DFT results

Compound & Symmetry & System & Functional & Remark & Result \\
\hline
MoTe$_2$ & No. 187 & nanosheet, 4L & DFT (LDA) & - & hole conductivity effective mass (directional harmonic mean) 3.218 m0 \\
NbRh & P4/mmm & (101) surface, 9.1 Å film & DFT-r2SCAN & - & D(E) averaged from about 0.2 eV below to about 0.2 eV above E$_F$ 0.885 states/eV per atom \\
Mg$_2$Cd$_3$Se$_2$Te$_3$ & No. 22 & - & DFT-HSE06 & - & calculated E$_g$ 1.98 eV \\
Sr$_4$Au$_2$O & No. 139 & - & DFT-HSE06 & - & calculated E$_g$ 0.00 eV \\
Pd$_3$AuSn (001) & No. 15 & thickness t = 6.9 Å & OFR2 & - & D(E) averaged from about 0.2 eV below to about 0.2 eV above E$_F$ 0.494 states/eV per atom \\
TiTaNb6 & Amm2 & neutral Ta vacancy, 32-atom cell, from the pure elements & PET-OMAD-S (machine-learned potential) & - & ΔE$_f$ 2.49 eV \\
LiBaInCl$_6$ & No. 149 & neutral O at an interstitial site, 27-atom supercell, elemental reference states & DFT-r2SCAN & - & ΔE$_f$ 0.82 eV \\
Ru$_5$Rh & No. 12 & - & DFT-PBEsol & - & D(E) averaged from about 0.4 eV below to about 0.4 eV above E$_F$ 0.843 states/eV per atom \\
HfP$_2$O$_6$F$_2$ & No. 164 & nanosheet, 2L & DFT (LDA) & - & valence band maximum below the vacuum level 8.22 eV \\
Pt$_6$In$_8$Si & No. 148 & - & r²SCAN+SOC & - & E$_{form}$ -0.54 eV/atom \\
LaCu$_3$S$_3$ & No. 148 & - & DFT-HSE06 & - & calculated widest band gap in the vicinity of the Fermi level 2.203 eV; calculated energy separation between the highest filled and lowest empty states 2.203 eV \\
In$_3$Ga$_3$PSb$_5$ & No. 25 & - & DFT-HSE06 & - & D(E) averaged from about 0.4 eV below to about 0.4 eV above E$_F$ 0.020 states/eV per atom \\
Mn$_2$AlSi & - & film, in (100) orientation,, thickness ≈ 8 Å, indices referred to the ordered cell, Ga substituted for the outermost Al & DFT-r2SCAN & - & workfunction 4.51 eV \\
Ga$_4$AlAsSb$_4$ & No. 160 & - & DFT (LDA) & - & D(E) averaged from about 0.4 eV below to about 0.4 eV above E$_F$ 0.054 states/eV per atom \\
Ti2RuNi2Al5 & P4/mmm & (101) surface, 11.4 Å film & HISS & - & calculated E$_g$ 0.00 eV \\
Cd7Se5Te2 & I-4m2 & neutral Cd vacancy (site 4 of 4), 28-atom cell, from the pure elements & vdW-DF2 & doubtful: it includes the strain energy of another functional's geometry & ΔE$_f$ 1.89 eV \\
Ag$_3$Sn (100) & No. 139 & thickness t = 4.2 Å & DFT (LDA) & doubtful: the k-mesh, or the interpolation on it, may be too coarse & workfunction 4.61 eV \\
CaMg$_2$Rh & No. 62 & - & DFT-r2SCAN & - & unit-cell parameter a 7.860 Å; b 7.803 Å; lattice parameter c 5.692 Å \\
CaZnP & No. 12 & - & BEEF-vdW & doubtful: it includes the strain energy of another functional's geometry & E$_{form}$ -0.77 eV/atom \\
Ti2VC2 & C2/m & - & DFT-r2SCAN & - & D(E) averaged from about 0.4 eV below to about 0.4 eV above E$_F$ 0.538 states/eV per atom \\
K2NiF4-type Sr$_2$RuO$_4$ & - & N incorporated on the O sublattice (next to 1 Ru), 1-in-20 replacement & DFT-r2SCAN & - & D(E) averaged from about 0.4 eV below to about 0.4 eV above E$_F$ 0.508 states/eV per atom \\
PbSn2Te3 & Immm & neutral Te vacancy (site 1 of 2), 30-atom cell, from the pure elements & DFT-HSE06 & doubtful: it includes the strain energy of another functional's geometry & ΔE$_f$ 2.46 eV \\
MnFe$_3$Co (100) & No. 44 & thickness t = 4.8 Å & DFT-HSE06 & doubtful: the cells may differ in a second way, such as a distortion that only some of them made, so their differences needn't come from the stated change & magnetization M 2.90 Bohr magnetons per atom \\
AgCd2GaSe4 & I-42m & - & DFT-r2SCAN & - & electron band mass 0.10 m0 \\